With HSE06 hybrid DFT, we obtain for HfSnO4 (space group Pmma) a formation energy of -2.64 eV/atom.
Calculations on Nd2Ni2Ga (space group Immm) with r2SCAN meta-GGA yield a formation energy of -0.46 eV/atom.